NbCr6Sn3Ge3 [P3m1, trigonal] was studied in r²SCAN, where its calculated energy band gap equals 0.00 eV.

A neutral B monovacancy (V_B) (site 1 of 2) in ordered Ga0.5Al0.5BP2 [Cm, monoclinic] (32-atom simulation cell, with respect to the elemental phases) was studied in BLYP (remark: doubtful: it includes the strain energy of another functional's geometry), where its E_form equals 3.00 eV.